Calculated properties

According to DFT (LDA), the monoclinic CaMn$_{5}$S$_{6}$ (1 0 0) surface (C2/m, monoclinic) (16.6 Å film) (remark: not the ground state) has a magnetization M of 1.94 μ_B/atom.

At the SevenNet-l3i5 (machine-learned potential) level, the neutral point defect $\mathrm{V_{Zn}}$ in spinel ZnIn$_{2}$O$_{4}$ (Fd$\bar{3}$m, cubic) (28-atom cell, from the pure elements) shows a formation enthalpy of 5.90 eV.